{"compound": "reaction Ni(acac)2(g) + 23 O3(g) → Ni(s) + 10 CO2(g) + 23 O2(g) + 7 H2O(g)", "system": "acac: acetylacetonate", "method": "r²SCAN+rVV10//rev-vdW-DF2", "remark": "this method missed its lab check, putting depositions too far uphill", "E_elec(products) − E_elec(reactants) [eV]": -87.81, "Gibbs free energy change at 200 °C for gaseous reactants and products each at 1 bar [eV]": -98.55, "Gibbs free energy change at 300 °C for gaseous reactants and products each at 1 bar [eV]": -100.85, "Gibbs free energy change at 400 °C for gaseous reactants and products each at 1 bar [eV]": -103.09}
{"compound": "the reaction 7 Al(CH3CH(CH2)CH3)3(g) + 2 Ni(CH2CHCH2)Cp(g) → Ni2Al3(s) + 2 Al(CH3CH(CH2)CH3)2(CH2CHCH2)(g) + 2 AlCp(g) + 17 CH3C(CH2)CH3(g) + 17/2 H2(g)", "method": "r²SCAN+rVV10//rev-vdW-DF2", "remark": "this method missed its lab check, putting depositions too far uphill", "E_elec(products) − E_elec(reactants) [eV]": 10.96, "Gibbs free energy change at 200 °C for gaseous reactants and products each at 1 bar [eV]": -5.84, "Gibbs free energy change at 300 °C for gaseous reactants and products each at 1 bar [eV]": -8.83, "Gibbs free energy change at 400 °C for gaseous reactants and products each at 1 bar [eV]": -11.82}